First-principles data

With PBEsol, we obtain for Fe7Co4Ni3 (P4/mmm) (at 8 GPa) a dilatation ΔV/V of -3.439 %.

With LDA, we obtain for L12 LuPt3 (Pm-3m) an average DOS within approximately ±0.2 eV of the Fermi level of 0.675 states/eV per atom and a ⟨vF⟩ of 3.955 10⁵ m/s.